Calculated properties

compound & space group & case & functional & remark & result \\
\hline
Na3WO4Cl & No. 129 & P_O, 1/16 substitution & HSE06 & - & computed largest gap near EF 1.975 eV; computed E_LUMO − E_HOMO 1.559 eV; total magnetization of the cell 1 Bohr magnetons; largest local magnetic moment (spin contribution) 0.431 Bohr magnetons \\
Sr2SnO4 (strontium tin oxide) & No. 64 & Pb_Sr, 1/8 substitution & LDA & doubtful: it includes the strain energy of another functional's geometry & substitutional energy 4.1 eV \\
SrZn3 intermetallic & No. 59 & (100) surface plane, t_film = 10.7 Å & PBEsol & - & work function Φ 3.5 eV \\
Ti6V2CN3 & No. 8 & - & LDA & doubtful: it includes the strain energy of another functional's geometry & formation enthalpy -1.3 eV atom⁻¹ \\
Cu2HfBr6 (copper hafnium bromide) & No. 148 & neutral V_Cu, 36-atom supercell & LDA & - & computed largest gap near EF 1.609 eV; computed E_LUMO − E_HOMO 0.000 eV \\
Ba2NiCu intermetallic & No. 160 & (11-20) surface plane, t_film = 6.4 Å & PBEsol & - & surface energy σ 0.6 J/m2 \\
Co3CdN (cobalt cadmium nitride) & No. 221 & - & HSE06 & doubtful: the cells may be in different spin or electronic states, so their differences needn't come from the stated change & largest local magnetic moment (spin contribution) 1.454 Bohr magnetons \\
KClF2(11-20) surface & No. 166 & t_film = 13.0 Å & HSE06 & - & ionization energy 7.5 eV \\